First-principles data

crystal	space group	case	functional	remark	result
second intermediate in the aqueous cleavage of the Si-O bond of Si(OH)2F-OH by F⁻ with NH4⁺	-	3 further explicit waters, etchant at 1 mol/L, its parts already together, associative path; at this point: adduct	B3LYP-D4/C-PCM	a structure keeps a stray imaginary mode	Si–O distance to the leaving group 1.883 angstrom
monoclinic HfO₂	-	Ta_Hf-Al_Hf pair, charge -1, spin 1/2, about C1 symmetry, nucleus: Ta with 7 O at 2.02 to 2.23 Å, part of the defect and with the most spin	r2SCAN on HSE06 geometries	-	local spin population from Voronoi analysis 0.614 electrons
the reactant complex of the gas-phase protolysis MoO(NH2)3Cl + NH3 → MoO(NH2)4 + HCl	-	singlet	ωB97X-D3(BJ)	-	molybdenum–chlorine distance for the bond that the reaction cleaves 2.55 angstrom; Mo-Cl Mayer bond order (bond broken by the reaction) 0.75; hydrogen–nitrogen distance for the bond that the reaction cleaves 1.02 angstrom; H-N Mayer bond order (bond broken by the reaction) 0.95; r(Mo–N) for the bond made in the reaction 2.35 angstrom; molybdenum-nitrogen bond order from Mayer analysis for the bond that the reaction forms 0.39
inward diffusion of S at the Al-terminated γ-TiAl(110) surface	-	indices of the four-atom cell, 1.5 S atoms/nm², from its most stable site on the surface to that up to 2.15 Å deep	BEEF-vdW + harmonic transition-state theory on rescaled rev-vdW-DF2 geometries and vibrations	not checked against measurements; the saddle leads to a state with a displaced host atom	log₁₀(k/s⁻¹) at 200 °C -20.7; log₁₀(k/s⁻¹) at 300 °C -14.9; log₁₀(k/s⁻¹) at 400 °C -10.9
amorphous GaZnO_x (Ga/Zn = 1/1)	-	O atom (neighbours Zn at 1.82 Å (which has 3 O), Zn at 1.86 Å (4 O), Zn at 1.97 Å (4 O); 3.28 Å from the defect) at an O vacancy (charge 0; the missing O was bonded to 2 Ga and 2 Zn; nearest metals Ga at 1.4 Å, Ga at 1.6 Å, Zn at 2.3 Å, Zn at 2.8 Å and Zn at 2.9 Å), broadening width 1 eV, energies corrected to reproduce the experimental peak in ZnO	r2SCAN with a full core hole	such values missed their lab check; a learned potential made the glass	O K-edge absorption threshold (taken at a cross-section of 0.25 Mb) 531.30 eV; center of mass of the O K-edge XAS spectrum between 528 and 548 eV 538.72 eV; location of the 1st of 3 maxima in the O K-edge absorption cross-section 534.9 eV; O K-edge XAS peak position (peak 2 of 3) 537.2 eV; O K-edge absorption peak energy (3rd of 3 peaks) 545.1 eV
Al₃O₃N in non-crystalline form	-	reaction Al-O + HCl → Al-Cl + H-O of one molecule with one Al-O bond, averaged over 3 representative bonds	rev-vdW-DF2 on r2SCAN+rVV10 geometries	the same calculation in r2SCAN+rVV10 missed its lab check on reaction energies; a learned potential made the glass; the search is unsure in glasses with a metal; many such bonds gave no path; at some sites the attacked bond doesn't fully break	energy of the product minus that of the free molecule plus the empty glass 2.64 eV
beta-Ga₂O₃	C2/m	V_Ga-Ca_Ga pair, on Ga bonded to 4 O at 1.84 Å on average and Ga bonded to 6 O at 2.00 Å on average, magnetization 2 μB per cell at charge 0 and 1 μB per cell at charge -1	HSE06	the same atoms are lower as another defect	mass-weighted displacement ΔQ between charge states 0 and -1 2.77 amu^½ Å; largest atom displacement on changing charge state, 0/-1 0.22 angstrom
zinc blende Al₀.₇₅Sc₀.₂₅N co-doped with 4.17% Ca and 4.17% Hf on the cation sites	-	0 GPa, Al₃₂Sc₁₂Hf₂Ca₂N₄₈ quasirandom supercell, single configuration	r2SCAN	not checked against measurements	a 4.555 angstrom
quartz-type GeO₂	-	Ti_Ge, charge +1, spin 1/2, about C1 symmetry, nucleus: Ti with 4 O at 1.76 to 1.99 Å, part of the defect, 1.99 Å from the atom with the most spin	HSE06	transition-metal guests' couplings missed their lab check; a lower, rearranged state exists; much of the isotropic part may be the PAW potential's error; the orbital term is left out, and may be large	A_iso(⁴⁷Ti) 6.63 MHz
GaN	-	V_Ga-Mg_Ga pair, total magnetic moment 2 μB for q = -2 and 1 μB for q = -3	HSE06	the pair isn't bound at some charges	mass-weighted displacement ΔQ between charge states -2 and -3 1.73 amu^½ Å; largest atom displacement on changing charge state, -2/-3 0.12 angstrom
heavily doped Ge (Fd-3m) with O substituting for 0.781% of the host atoms (3.4×10²⁰ cm⁻³)	-	periodic array of neutral dopants, at the undoped r2SCAN lattice, site symmetry mm2, no spin-orbit coupling, conduction band edge taken at L	TASK on r2SCAN geometries	not checked against measurements; another form is close in energy, and other methods may prefer it; its carriers are neither clearly free nor bound	energy of the lowest split conduction-band-edge level in the doped crystal relative to the undoped edge -0.144 eV; Bloch spectral weight of the lowest-lying level of the split CB edge 13 %; shift of the second-lowest split CBM level upon doping -0.034 eV; CB-edge spectral weight in the 2nd-lowest split level 9 %; energy change from undoped to doped crystal for the third-lowest sublevel of the conduction band minimum 0.036 eV; share of spectral weight in the third-lowest sublevel of the split CBM 25 %
AlN(0001), with three F for every four top Al atoms	-	Si atom (bonded to 4 H) of intact adsorbed SiH4, coverage 1.00 per nm²	r2SCAN+rVV10	the slab has an unscreened polarization field; a bond of the surface opens	shortest Si-H bond distance 1.47 angstrom; length of the longest silicon–hydrogen bond 1.54 angstrom; height z (z = 0 at the top heavy atom of the adsorbate-free surface) 1.3 angstrom
the aqueous cleavage of the Si-O bond of Si(C6H5)(OH)2-OSiH3 (a cluster model of a low-k film or a silane's monolayer) by HF with H3O⁺	-	3 further explicit waters, etchant at 1 mol/L, its parts already together, associative path	r2SCAN-D4/SMD//B3LYP-D4	this method missed its lab check; the change with temperature is unreliable	common logarithm of the transition-state theory (TST) rate per bond per second with 1 molar pre-associated etchant at 80 °C 3.9
β-Si₃N₄(0001) with 6.0 NH₂/nm² and 6.0 NH/nm²	-	band of the bend of NH bonded to two Si (mixed with the torsion of NH2 bonded to Si; the 3rd highest in wavenumber of 3 such; one mode per cell) at the reacting site before the step N-HfCl3* + NH3 → N-HfCl2(NH2)* + HCl (earlier: HfCl4 binds at N-H and loses Cl as HCl), A_cell = 1.5 nm²	PBEsol	such values missed their lab check in r2SCAN+rVV10	harm. freq. 688 cm^-1
amorphous SiO2 with 2.1 OSiMe3 and 2.1 OH per nm²	-	O atom (in C5H8O2; bonded to C, and to Si of the surface; accepting an H bond from O) of reacted acetylacetone (enol) (turned into C6H11O2 (with CH3 from the slab, on Si)), coverage 0.69 per nm²	r2SCAN ΔSCF on r2SCAN+rVV10 geometries	its lab check passed, but had no case like this; one small patch, and a learned potential made the glass; the surface is metastable, as it has a lower form; other products may be lower	O 1s BE (vs. E_vac of the adsorbate-free surface, one-point calibration to experiment) 536.62 eV; O 1s binding energy shift relative to the substrate peak -0.96 eV; O 1s BE shift from the substrate line (initial-state part only) -0.65 eV; final-state contribution to the O 1s core-level shift relative to the substrate peak -0.31 eV
cubic BN	-	V_N, total magnetic moment 1 μB for q = 0 and 0 μB for q = -1	DD-r2SCAN	-	mass-weighted displacement ΔQ between charge states 0 and -1 1.68 amu^½ Å; largest atom displacement on changing charge state, 0/-1 0.23 angstrom